Simulation summary

Au2B (P63/mmc) | PBEsol | lowest optical phonon at the zone centre (negative if imaginary): 44.45 cm⁻¹
Pb3HgTe4 (R3m) | PBEsol | mean electron mass: 0.11 electron masses